When a neutral vacancy on the Ga sublattice in cubic GaP (32-atom cell, P-rich) is calculated with PBEsol, the formation enthalpy is 3.59 eV.
We ran MACE-MPA-0 (machine-learned potential) on a neutral Se antisite on the S site (site 1 of 3) in a sheet of HfSSe (27-atom cell, from the pure elements) and found that its formation enthalpy is 0.30 eV.
When the neutral As self-interstitial in hexagonal EuIn2As2 in P6_3/mmc, no. 194 (30-atom cell, from the pure elements) is calculated with PBEsol, the formation enthalpy is 1.58 eV.
When a neutral Li interstitial defect in trigonal ordered In0.5Al0.5N in P3m1, no. 156 (under +1.5% of biaxial strain in the (0001) plane (on the ordered crystal's own axes), 36-atom cell, from the pure elements) is calculated with PBEsol (remark: doubtful: it includes the strain energy of another functional's geometry), the formation enthalpy is 0.70 eV.
When a neutral vacancy on the Co sublattice (site 1 of 2) in orthorhombic Co3NiSi8 in Pmmm, no. 47 (24-atom cell, from the pure elements) is calculated with PET-OMat-S (machine-learned potential), the formation enthalpy is 2.43 eV.
We ran MACE-MPA-0 (machine-learned potential) on a neutral Mg-on-Zn antisite in Mg2CdZnO4 in Pm (32-atom cell, from the pure elements) and found that its formation enthalpy is -2.36 eV.
When a neutral Na antisite on the Ge site in tetragonal Na2Al2SiGe in P4mm, no. 99 (24-atom cell, from the pure elements) is calculated with r²SCAN (remark: doubtful: it includes the strain energy of another functional's geometry), the formation enthalpy is 2.36 eV.
We ran PET-OMat-S (machine-learned potential) on a neutral vacancy on the Re sublattice in tetragonal ReSTe in I-4m2, no. 119 (24-atom cell, from the pure elements) and found that its formation enthalpy is 2.48 eV.
When a neutral Ba vacancy in BaAg2SnSe4 in I222 (32-atom cell, from the pure elements) is calculated with PBE (remark: doubtful), the formation enthalpy is 5.41 eV.
When a neutral vacancy on the Ni sublattice in rhombohedral Co3NiGeSi3 in R3, no. 146 (32-atom cell, from the pure elements) is calculated with PBEsol, the formation enthalpy is 1.29 eV.
When a neutral vacancy on the In sublattice (site 3 of 3) in triclinic ordered In0.75Ga0.25As in P1, no. 1 (32-atom cell, from the pure elements) is calculated with PBEsol, the formation enthalpy is 3.16 eV.
We ran vdW-DF2 on a neutral Ge interstitial in SiGe in Pm (32-atom cell, Si-rich) (remark: doubtful: it includes the strain energy of another functional's geometry) and found that its formation enthalpy is 4.41 eV.